First-principles data

When EtCOOH adsorbed on bare NiSi(010), in the setting Pnma, whose b is the shortest axis (coverage 0.89 per nm², intact) is calculated with vdW-DF2 (remark: the thin slab distorts; the surface is metastable, as it has a lower form; at best metastable, as a reacted form is lower in r2SCAN+rVV10; a bond of the surface opens), the shortest bond from adsorbate O to surface Si is 1.73 Å. When gaseous tBuCHO (name: 2,2-dimethylpropanal) is calculated with binary-encounter-Bethe (BEB) theory on Hartree-Fock orbitals with an ωB97M-V threshold (remark: not checked against measurements), the electron-impact ionization rate coefficient (Maxwellian electrons, kT = 2 eV) is 1.7e-16 m³/s, the electron-impact ionization rate coefficient (Maxwellian electrons, kT = 3 eV) is 1.6e-15 m³/s, the electron-impact ionization rate coefficient (Maxwellian electrons, kT = 5 eV) is 1.3e-14 m³/s and the electron-impact ionization rate coefficient (Maxwellian electrons, kT = 10 eV) is 7.8e-14 m³/s. When [Fe(H2O)6]³⁺ in aqueous solution (octahedral, sextet) is calculated with B3LYP-D4/C-PCM with no outer waters, the highest harmonic wavenumber is 3788 cm-1. When PtBaSi3 [I4mm] (r2SCAN structure) is calculated with r2SCAN + Boltzmann transport with a constant mean free path (remark: this method missed its lab check), the ordinary weak-field Hall coefficient at 295 K (negative if electron-like) (field along a) is 0.937 ×10⁻¹⁰ m³/C, the ordinary weak-field Hall coefficient at 295 K (negative if electron-like) (field along c) is 3.52 ×10⁻¹⁰ m³/C and the ordinary weak-field Hall coefficient at 295 K (negative if electron-like) (averaged over directions) is 1.80 ×10⁻¹⁰ m³/C.